First-principles data

We ran r2SCAN ΔSCF on HSE06 geometries on a Si atom (bonded to 3 C at 1.89 to 1.95 Å and 1 Si at 2.51 Å; 1.5 Å from the defect's centre; 1.1 Å into the 4H-SiC from the interface) at an O vacancy (charge 0; 0.3 Å into the amorphous SiO2 from the interface) in a stack of SiO₂/4H-SiC(1-100) interface (remark: atoms' shifts narrowly missed their lab check; one small model of the interface; the frozen core made Si's shifts 12% too large in test molecules) and found that its ΔBE(Si 2p) vs. the interior average of defect-free 4H-SiC is 0.01 eV.